With optB88-vdW//rev-vdW-DF2, we obtain for the reaction of adsorbed MoOCl4 with adsorbed Si to give adsorbed MoOCl3 and adsorbed SiCl on Mo(321) pre-covered with 5.4 Si atoms per nm² (1.11 nm² cell) (remark: the same calculation in rev-vdW-DF2 missed its lab check on clean surfaces' barriers; only an estimate, as no saddle converged; the clean surface's value is doubtful; the top lies below the separated reactants or products) a ΔEa,app (covered − clean), with gas-phase reference states of 3.17 eV.
Calculations on the reaction Al(CH3CH(CH2)CH3)3* → Al(CH3CH(CH2)CH3)2* + CH3CH(CH2)CH3* on Al-terminated RuAl(100) precovered with 1.9 acac per nm² (1.61 nm² cell, acac: acetylacetonate) with r²SCAN+rVV10//rev-vdW-DF2 (remark: the same calculation in rev-vdW-DF2 missed its lab check on clean surfaces' barriers; the barrier may be too high, as the path starts above the reactants' lowest state; the clean surface was searched harder than the layer; only an estimate, as no saddle converged; it binds differently on the clean surface) yield a ΔEa,app (covered − clean), with gas-phase reference states of 0.00 eV.
With r²SCAN+rVV10//rev-vdW-DF2, we obtain for the reaction Rh(C2H4)2(Cp)* → Rh(C2H4)2* + (Cp)* on Rh(111) precovered with 10.2 O per nm² (1.57 nm² cell) (remark: the same calculation in rev-vdW-DF2 missed its lab check on clean surfaces' barriers; the barrier may be too high, as the path starts above the reactants' lowest state; the clean surface's value is doubtful; DFT didn't follow the whole path; the slab's lower magnetic state isn't used; it binds differently on the clean surface) a ΔEa,app (covered − clean), with gas-phase reference states of 1.13 eV.
Calculations on the reaction Ni(CH2CHCH2)2* → Ni(CH2CHCH2)* + CH2CHCH2* on Si-terminated NiSi2(111) precovered with 5.2 CH2CHCH2 per nm² (1.15 nm² cell) with optB88-vdW//rev-vdW-DF2 (remark: the same calculation in rev-vdW-DF2 missed its lab check on clean surfaces' barriers; the layer has a lower arrangement that the search missed; the layer rearranges into a higher form than its reference, and a lower one may exist; the search may have missed a lower arrangement of the layer; it binds differently on the clean surface) yield a ΔEa,app (covered − clean), with gas-phase reference states of 2.76 eV.
With RPBE//rev-vdW-DF2, we obtain for the reaction H2* → 2 H* on Al/Sc-terminated Al3Sc(111) precovered with 16.4 Al per nm² (1.16 nm² cell) (remark: it binds differently on the clean surface) a ΔEa,app (covered − clean), with gas-phase reference states of 0.51 eV.
With optB88-vdW//rev-vdW-DF2, we obtain for the reaction Si2Cl6* → 2 SiCl3* on Ni-terminated δ-Ni2Si(100) (axes b < a < c) precovered with 13.4 Si per nm² (1.05 nm² cell) (remark: the same calculation in rev-vdW-DF2 missed its lab check on clean surfaces' barriers; a lower path, on which other bonds change too, may exist; only an estimate, as no saddle converged; it binds differently on the clean surface; the clean surface's value is doubtful) a ΔEa,app (covered − clean), with gas-phase reference states of 0.81 eV.
With optB88-vdW//rev-vdW-DF2, we obtain for dissociation of adsorbed SiHCl3 into SiCl3* and H* on Si-terminated Mo3Si(110) bearing 3.7 N(CH3)2 per nm² (1.35 nm² cell) (remark: the same calculation in rev-vdW-DF2 missed its lab check on clean surfaces' barriers; the layer rearranges into a higher form than its reference, and a lower one may exist; the search may have missed a lower arrangement of the layer; it binds differently on the clean surface; the clean surface's value is doubtful) a ΔEa,app (covered − clean), with gas-phase reference states of 0.60 eV.
Calculations on H2(ads) → 2 H(ads) on Ir(111) covered with 7.8 CO nm⁻² (1.03 nm² cell) with r²SCAN+rVV10//rev-vdW-DF2 (remark: the same calculation in rev-vdW-DF2 missed its lab check on clean surfaces' barriers; DFT didn't follow the whole path; the clean surface's value is doubtful) yield a ΔEa,app (covered − clean), with gas-phase reference states of 0.08 eV.